First-principles data

Task: estimate the rev-vdW-DF2//r2SCAN+rVV10 result for the etch reaction CrF3(s) + Hacac(g) → CrF2(acac)(g) + HF(g) of CrF3 in its bulk form in R-3c (remark: only r2SCAN+rVV10 has a lab check's verdict).
Answer: ΔE_overall per atom removed 2.24 eV

Q: What does harmonic transition-state theory on r2SCAN+rVV10//rev-vdW-DF2 give for the dissociation of adsorbed SiH2Cl2 into adsorbed SiHCl2 and H on the Ta-covered, Si-terminated TaSi2(10-12) surface (17.7 Ta nm⁻²) (slab area 1.53 × 10⁻¹⁴ cm² per cell) (remark: the same calculation in rev-vdW-DF2 missed its lab check on clean surfaces' barriers; the layer has a lower arrangement that the search missed; the barrier may be far too high, as the path may not begin at the reactant's lowest pose; the saddle is mainly another motion than the bond's breaking; further bonds break past the saddle)?
A: The log10 of the reaction probability per incident gas molecule at 300 °C is 0.0.

Q: What does HSE06-D3(BJ)//r2SCAN+rVV10 give for the etch step (*Ge)(*GeH)2GeH → the surface without it + GeH2(g) (GeH2 leaving, with its neighbour's H) on H-covered Ge(110) with one adatom bound to each topmost Ge (simulation box with 1.36 nm² in-plane area) (remark: its k-points omit Γ, so the gap may be too wide; the saddle covers only part of the step)?
A: The calculated transition-state bandgap of the thin slab with surface states is 1.09 eV.

Task: estimate the DFT-r2SCAN result for a Zn atom (neighbours O at 1.88, 1.89 and 1.92 Å; nearest metal Ga at 3.04 Å; 2.85 Å from the defect) at an O vacancy (charge +2; the missing O was bonded to 1 In and 3 Zn; nearest metals Zn at 2.0 Å, Zn at 2.5 Å, In at 2.5 Å, Zn at 2.9 Å and Zn at 3.2 Å) in low-density a-InGaZnO4 model with ρ = 4.75 g·cm⁻³ (remark: not checked against measurements; a learned potential made the glass; without the cell's charged background, about 0.2 eV higher per unit of positive charge; with the core hole its sign may differ).
Answer: initial-state Zn 1s core-level binding energy shift relative to the Zn average in the defect-free film 0.80 eV and initial-state Zn 1s core-level shift (CLS) from the same atom's binding energy in the pristine structure 0.72 eV

Task: estimate the DFT-HSE06 result for the Zr–vacancy complex (Zr_Si–Va_O) in alpha-quartz SiO2 in No. 154 (total spin moment of 1 μB in the +1 charge state and 0 μB in the 0 charge state) (remark: one charge is never the lowest (negative U)).
Answer: (+1/0) donor level above the valence band 2.70 eV and (+1/0) donor level below the conduction band 5.12 eV

Task: estimate the ωB97M-V//ωB97X-D3(BJ) result for gaseous InCp2 (name: bis(cyclopentadienyl)indium) (remark: not checked against measurements).
Answer: AIE (cation rearranges) 6.14 eV

Task: estimate the harmonic transition-state theory on optB88-vdW//rev-vdW-DF2 result for WO2Cl2(a) + AlH2(a) → AlH2Cl(a) + WO2Cl(a) on a W(110) surface (remark: the same calculation in rev-vdW-DF2 missed its lab check on barriers; a pose with a barely broken bond is lower; an earlier saddle may be higher).
Answer: log10(kf/s⁻¹) at 200 °C, per site at unit coverages 10.3, log10(kf/s⁻¹) at 300 °C, per site at unit coverages 10.5 and log10(kf/s⁻¹) at 400 °C, per site at unit coverages 10.7

Task: estimate the PBEsol at r2SCAN's lattice result for the Cd–P complex (Cd_In–P_In) in ZB InP (charge +1, Cs symmetry, local vibrational mode: the 2nd highest of 9 found about its light atoms) (remark: further local modes may be missing).
Answer: vibrational wavenumber in the harmonic approximation using a cell with 64 sites and a single k point 369 cm^-1

Task: estimate the r2SCAN+rVV10 result for Pca2₁ Hf0.5Zr0.5O2 with 3.12% Be on cation sites, compensated by vacancies on 1.56% of O sites ((111) film with εxx = εyy = -2% in the film plane, one Zr16Hf15BeO63 SQS supercell, homogeneous reversal via space group Pbcm, O atoms traversing the cation planes).
Answer: anion switching displacement relative to the cations (mean) 0.658 angstrom and effective charge per anion over the polarisation reversal path -1.99 e

Task: estimate the r2SCAN+rVV10 result for the etch step (*Si)2(*SiH)SiBr + Br2(g) → (*Si)2SiBr2 + *SiHBr (Br2 breaking the Si-Si dimer bond) on H/Si(100)-(2×1) with H-Si-Si-H dimers (simulation box with 1.18 nm² in-plane area) (remark: the molecule's second half may instead land elsewhere or escape).
Answer: new Si-Br bond length in the product, shorter of two 2.23 angstrom and d(Si-Br) of the newly formed bond in the product, longer of two 2.25 angstrom

Task: estimate the DFT-r2SCAN result for Ti-doped orthorhombic Pbcn HfO2 with 12.5% of cation sites doped (0% biaxial strain relative to the polar phase's (001) plane, lowest-energy orientation for this phase, one Hf28Ti4O64 SQS cell) (remark: not checked against measurements).
Answer: energy above the polar Pca2_1 film 10.1 meV per formula unit

Task: estimate the r2SCAN+rVV10 result for antipolar orthorhombic (Pbca) ZrO2 with S on 6.25% of the anion sites (relaxed lattice, Zr32O60S4 simulation cell).
Answer: mean qB(Zr) 2.65 e, mean qB(O) -1.34 e and mean qB(S) -1.13 e

Task: estimate the HSE06 on r2SCAN geometries result for an In atom (bonded to 6 O at 2.05 to 2.39 Å) in amorphous oxide of In and Zn in the atomic ratio 5:1 (melt-quench model no. 6, without defects) (remark: such values missed their lab check, which had only other elements; a learned potential made the glass).
Answer: ¹¹⁵In NQCC (C_Q) -162 MHz

Q: What does rev-vdW-DF2 give for SiCl3N(CH3)2 adsorbed on the Si/Ti-terminated Ti5Si3(0001) surface (remark: this method missed its lab check; the program warned about an electronic state; some starts fell apart, so it may be short-lived)?
A: The E_ads (negative if bound) is -1.10 eV and the ΔEf (references: CH4(g), NH3(g), SiH4(g), HCl(g), H2(g)) is -2.19 eV.

Q: What does PBEsol ΔSCF on r2SCAN+rVV10 geometries give for a surface Hf atom (bonded to 6 O, and to Cl of the adsorbate; 1.5 Å below the adsorbate-free surface's top heavy atom; one of 2 alike) beside reacted SiMe2Cl2 (split into C2H6ClSi (on Hf and O) and Cl (on Hf)) on hydroxylated m-HfO2(-111) with terminal and bridging OH coverages of 2.3 and 2.3 nm⁻² (adsorbed at an areal density of 0.76/nm²) (remark: its lab check passed, but had no case like this; its calibration, in a metal, may not carry over; other products may be lower; less sure for a transition metal in a compound)?
A: The Hf 4f7/2 binding energy (referenced to the vacuum level of the adsorbate-free surface, calibrated to one measured line) is 21.05 eV.

Q: What does DFT-PBEsol give for a substitutional Ir dopant (Ir_Nb) in Nb in No. 229 (remark: this method missed its lab check)?
A: The defect relaxation volume is -5.1 Å³.

Task: estimate the LDA on r2SCAN+rVV10 geometries result for a ferroelectric o-phase (Pca21) ZrO2 (001) layer between two grounded Mo (110) contacts (8 cation planes thick, bcc Mo strained to fit the film, abrupt single-domain model, polarization counted from cubic fluorite, with 1/2 O removed for each outermost cation at its top interface, polarized away from the top interface) (remark: not checked against measurements).
Answer: top-contact Schottky barrier for electrons minus that of the stoichiometric contact -0.07 eV

Task: estimate the HISS result for W on In's site near the interface of amorphous HfO2 on amorphous In3GaZn2O8 (0.7 Å into the amorphous In3GaZn2O8 from interface 2, at a site bonded to 6 O) (remark: one site in one model; one charge is only metastable; the glass itself may hold the carrier; includes a wider rearrangement of the stack; not converged with the cell's size).
Answer: +3/+2 CTL referenced to the VBM of amorphous In3GaZn2O8 4.10 eV and +3/+1 CTL referenced to the VBM of amorphous In3GaZn2O8 3.66 eV

Q: What does DFT-HSE06 give for a substitutional Ni impurity at the Al site (Ni_Al) in CuAu-I Ga0.5Al0.5As (ordered phase of the alloy) (remark: unreliable, as a larger cell changes the relaxation energy greatly; this method missed its lab check on levels)?
A: The lattice relaxation energy for electron capture by the 0 charge state is 0.21 eV and the average phonon energy for electron capture in charge state 0 is 22 meV.

Q: What does DFT-r2SCAN give for migration of B atoms through the bulk rhodium lattice (remark: this method missed its lab check)?
A: The E(substitutional B) − E(most stable B state there) is 1.23 eV and the excess energy of B on an interstitial site over the most favorable B configuration there is 0.00 eV.

Task: estimate the ωB97X-D3(BJ) result for the reactant complex of the gas-phase protolysis InF3 + (CH3)3CNH2 → In((CH3)3CNH)F2 + HF (singlet).
Answer: molar entropy at 298 K and 1 bar referenced to the isolated reactants -159.6 J/(mol K) and q_Hirshfeld (first reactant fragment) -0.37 e

Q: What does DFT-r2SCAN give for an O atom (bonded to 3 Ga; 3.19 Å from the defect) at an O vacancy (charge 0; the missing O was bonded to 3 Ga; nearest metals Ga at 1.5 Å, Ga at 1.7 Å, Ga at 1.9 Å, Ga at 3.6 Å and Ga at 3.6 Å) in amorphous oxide of In and Ga in the atomic ratio 1:5 (remark: not checked against measurements; a learned potential made the glass; with the core hole its sign may differ)?
A: The initial-state O 1s core-level binding energy shift relative to the O average in the defect-free film is 0.42 eV and the initial-state O 1s core-level shift (CLS) from the same atom's binding energy in the pristine structure is -0.26 eV.

Task: estimate the r2SCAN on r2SCAN+rVV10 geometries result for intact adsorbed trisilylamine on hydroxylated anatase TiO2(001) slab with 4.7 terminally bound OH per nm² of surface (adsorbed at an areal density of 0.78/nm²) (remark: the real surface's full reconstruction is left out).
Answer: ΔE_vac (adsorbate-covered minus adsorbate-free surface) -0.27 eV

Q: What does DFT-r2SCAN give for interstitial Zr (Zr_i) in monoclinic ZrO2 in No. 14 (total spin moment of 1 μB in the +1 charge state and 0 μB in the 0 charge state) (remark: such barriers missed their lab check, and real ones can be far lower)?
A: The height of the crossing point above the initial-state minimum in the configuration coordinate diagram, electron capture at q = +1 is 0.00 eV and the Marcus electron-capture barrier, q = +1 is 0.00 eV.